{"formula": "VTaTi2Si4", "sg": "No. 47", "case": "-0.75% uniaxial strain along [010]", "xc": "DFT (r2SCAN)", "cell volume per atom [Å³/atom]": 14.3}
{"formula": "NbO2", "sg": "I41/amd", "xc": "optB88-vdW", "average DOS within approximately ±0.2 eV of the Fermi level [states/eV per atom]": 0.264}
{"formula": "Ge3Si", "sg": "No. 115", "case": "+1.5% uniaxial strain along [100], other dimensions held", "xc": "GFN1-xTB (tight binding)", "remark": "without LO-TO splitting", "highest Γ-point phonon frequency [1/cm]": 313}
{"formula": "TiNiNaO4", "sg": "No. 74", "xc": "DFT (r2SCAN)", "net spin moment [Bohr magnetons per atom]": 0.14}